DFT results

N at an interstitial site (N_{i}) in 3C-silicon carbide [F-43m, #216] (3C polytype, charge 0, spin 1/2, about C2v symmetry, nucleus: Si with 4 C at 1.85 to 1.89 Å, 4.41 Å from the atom with the most spin, mean of 4 alike) was studied in PBEsol on HSE06 geometries, where its spin density integrated over the atom's Voronoi cell equals 0.007 electrons.
Within DD-PBE0 on HSE06 geometries, C on O's site next to interstitial H in monoclinic HfO2 [P21/c] (charge 0, spin 1/2, on the O site with 3 Hf at a mean 2.08 Å, about C1 symmetry, nucleus: Hf with 6 O at 2.03 to 2.27 Å and 1 C at 2.30 Å, 2.3 Å from the atom with the most spin) (remark: this charge is never the stable one) is found to have a spin density integrated over the atom's Voronoi cell of 0.042 electrons.
A H–C defect pair (H_{i}–C_{Si}) in diamond cubic silicon (charge 0, spin 1/2, about C3v symmetry, nucleus: Si with 4 Si at 2.35 to 2.36 Å, 5.68 Å from the atom with the most spin, mean of 3 alike) was studied in PBEsol on HSE06 geometries, where its spin density integrated over the atom's Voronoi cell equals 0.021 electrons.
A Sn–C defect pair (SnSi–CO) in α-quartz silica [P3_221, #154] (charge -1, spin 1/2, about C1 symmetry, nucleus: Si with 3 O at 1.62 to 1.65 Å and 1 C at 1.78 Å, 1.78 Å from the atom with the most spin) was studied in PBEsol on HSE06 geometries, where its spin density integrated over the atom's Voronoi cell equals 0.040 electrons.